Simulation summary

r²SCAN run on interstitial O near the interface in model 2 of a-SiO2 on a-InGaZnO4, 1.1 Å into the amorphous InGaZnO4 from interface 2, bonded to 2 In + 1 Zn at charge +2, bonded to 2 In + 1 Zn at charge -2 (remark: one site in one model; a metastable level in HSE06; the glass itself may hold the carrier; not converged with the cell's size; the same calculation in HSE06 missed its lab check) finished: transition level above valence band of amorphous InGaZnO4 (-1/-2) = 0.47 eV